First-principles data

Calculations on tetragonal Al₃NbPd₁₂ (P4/mmm) with r²SCAN yield an EFG V_zz (Nb) of 0.52 ×10²¹ V/m², a Nb quadrupolar asymmetry parameter η_Q of 0.00, an absolute value of the nuclear quadrupole coupling constant of niobium of 4.00 MHz and a highest ν_NQR(Nb) of 0.667 MHz. With r²SCAN, we obtain for tetragonal Ga₃Re (P4₂/mnm) a crystal density of 8.92 g/cm3. Calculations on triclinic FMgMn₅O₉ (P1) with r²SCAN+U yield a valence band edge splitting ΔE_v between spin channels of 0.00 eV and an opposite-spin CBM relative to the overall CBM of 0.48 eV. With r²SCAN, we obtain for orthorhombic Al₄Au₃Ca₂Si₂ (Cmmm) a number of electrons in occupied 5d states per Au atom of 9.6, a DOS-weighted average of E − E_F over occupied Au 5d states of -5.97 eV, a number of electrons in occupied 3p states per Al atom of 2.4, a DOS-weighted average of E − E_F over occupied Al 3p states of -3.69 eV, a number of electrons in occupied 3p states per Si atom of 3.4 and a DOS-weighted average of E − E_F over occupied Si 3p states of -3.32 eV. With r²SCAN, we obtain for ScZn4 (I4/mmm) a partial DOS of Sc 3d states at E_F per eV and Sc atom of 1.20 and a partial DOS of Zn 3d states at E_F per eV and Zn atom of 0.009. With r²SCAN, we obtain for trigonal Al₂Pd₃PtY₂ (P3m1) (remark: metallic, and in good metals electrons carry most of the heat) a B/G ratio of 2.85, a speed of sound (longitudinal) of 4.56 km/s, a speed of sound (transverse waves) of 2.23 km/s, an average sound velocity of 2.50 km/s, a T_D of 281 K and a κ_L,min of 0.71 W m-1 K-1. Calculations on C4H10O (P1) with r²SCAN+rVV10 yield an elastic tensor component C45 of 0.7 GPa, an elastic tensor component C46 of -1.7 GPa and an elastic tensor component C56 of -4.2 GPa. With r²SCAN, we obtain for rhombohedral Al₇Au₃Ce (R3̄c) a resistivity–mean free path product along the worst axis of 67.7 ×10⁻¹⁶ Ω m². Calculations on CaPdNpSe3 (P21/m) with r²SCAN yield an avg. Bader charge (Ca) of 1.52 e, an avg. Bader charge (Pd) of -0.14 e, an avg. Bader charge (Np) of 1.81 e and an avg. Bader charge (Se) of -1.06 e. Calculations on monoclinic CsSe₂ (C2/c) with HSE yield a calculated electronic band gap of 0.00 eV. With r²SCAN+rVV10, we obtain for C10H6N4O5Zn (P-1) a rigidity modulus of 16.1 GPa, an E-modulus of 41.8 GPa, a negative ratio of transverse to axial strain of 0.30, a crystal density of 2.28 g/cm3, a bulk modulus of 22.4 GPa and a universal anisotropy index (5G_V/G_R + K_V/K_R − 6) of 14. Calculations on tetragonal FInO (P4₁2₁2) with r²SCAN+SOC yield a valence-band spin splitting Δ_v of 0.00 meV and a conduction-band spin splitting of 0.00 meV. With r²SCAN, we obtain for Zr2Ni3Rh3 (Pmmm) a first-neighbor distance r(Ni–Ni) of 2.66 Å, a Ni–Rh nearest-neighbor distance of 2.68 Å and a Zr–Rh nearest-neighbor distance of 2.69 Å. With r²SCAN, we obtain for rhombohedral PtTa₃V₈ (R3m) an average interband dielectric loss factor ε″ over the 800–2500 nm band of 51. Calculations on orthorhombic Al₄RuSc (Pmma) with r²SCAN yield a volume of 17.1 A^3/atom. Calculations on orthorhombic CuLi₃Se₂ (Ibam) with HSE yield a calculated electronic band gap of 3.12 eV. With r²SCAN+rVV10, we obtain for rhombohedral C₁₈H₆Mg₃O₁₂ (R3̄) an electron eff. mass (ab plane) of 4.1 m_0 and an effective electron mass in the c direction of 7.4 m_0. Calculations on orthorhombic F₄KSb (Pmmn) with r²SCAN yield a splitting of the top two valence bands of 0.00 eV. With r²SCAN, we obtain for AgNbO3 (R3c) a splitting of the top two valence bands of 0.00 eV. Calculations on triclinic GaC₃H₇S₂ (P1̄) with r²SCAN+rVV10 yield an EFG V_zz (Ga) of -17.4 ×10²¹ V/m², a Ga quadrupolar asymmetry parameter η_Q of 0.28, an absolute value of the nuclear quadrupole coupling constant of gallium of 71.9 MHz and a highest ν_NQR(Ga) of 36.4 MHz. With r²SCAN, we obtain for Ti4AuSnC2 (P-6m2) a free-carrier plasma frequency of 3.08 eV, an RMS Fermi velocity of 2.69 ×10⁵ m/s, a bulk resistivity × electron mean free path of 16.6 ×10⁻¹⁶ Ω m², a lowest free-carrier plasma energy of 2.25 eV, an ω_p,max of 3.42 eV and a product of bulk resistivity and mean free path (ρ_0λ) along the optimal axis of 13.6 ×10⁻¹⁶ Ω m². With r²SCAN, we obtain for orthorhombic AsLiYb (Pnma) a number of electrons in occupied 5d states per Yb atom of 1.7, a number of electrons in occupied 4f states per Yb atom of 13.9, a DOS-weighted average of E − E_F over occupied Yb 4f states of -0.25 eV, a number of electrons in occupied 4s states per As atom of 1.4, a DOS-weighted average of E − E_F over occupied As 4s states of -11.36 eV and a number of electrons in occupied 4p states per As atom of 4.1. Calculations on orthorhombic Co₂InZn (Pmmm) with r²SCAN yield a net magnetization of 0.64 T and a spin polarization at the Fermi level of -22 %. With r²SCAN+rVV10, we obtain for triclinic IO₃ (P1̄) a ΔE_f of -0.15 eV atom⁻¹. With r²SCAN shifted to the HSE06 gap, we obtain for BaCe(AsO4)2 (P-3) an energy at which direct absorption first reaches 1 per micrometre of 3.62 eV, a calculated onset energy in excess of the band gap E_g of 0.23 eV, an energy at which direct absorption first reaches 10 per micrometre of 3.94 eV, a coefficient of direct absorption for 589 nm light of 0.00 per μm and a η_max of an ideal 0.5 μm thick solar cell (direct transitions only) of 0.9 %. With r²SCAN, we obtain for triclinic AlAs₂CsO₇ (P1̄) an As–O nearest-neighbor distance of 1.65 Å, an Al–O nearest-neighbor distance of 1.90 Å and a Cs–O nearest-neighbor distance of 2.98 Å. With r²SCAN, we obtain for monoclinic Ir₂MgSc₈ (C2/m) a volume of 22.1 A^3/atom. Calculations on orthorhombic Ag₂Ca₃Ge₃ (Cmcm) with r²SCAN yield a calculated electronic band gap of 0.00 eV. Calculations on Sc2RhCuAl4 (Amm2) with r²SCAN yield a spectral width of the hyperbolic regime of 0.00 eV and an average interband dielectric loss factor ε″ over the 800–2500 nm band of 33. With r²SCAN, we obtain for RbNaPtP2 (Cmcm) a rigidity modulus of 16.8 GPa, an E-modulus of 42.7 GPa, a negative ratio of transverse to axial strain of 0.27, a crystal density of 5.05 g/cm3, a bulk modulus of 29.5 GPa and a universal anisotropy index (5G_V/G_R + K_V/K_R − 6) of 0.81. With r²SCAN+rVV10, we obtain for UC10O2N2H10Cl4 (P-1) an EFG V_zz (O) of 0.48 ×10²¹ V/m², an O quadrupolar asymmetry parameter η_Q of 0.75, an absolute value of the nuclear quadrupole coupling constant of oxygen of 0.298 MHz and a highest ν_NQR(O) of 0.082 MHz. With r²SCAN, we obtain for tetragonal Mo₅Nb₄Zr (P4/mmm) a resistivity–mean free path product along the worst axis of 9.46 ×10⁻¹⁶ Ω m².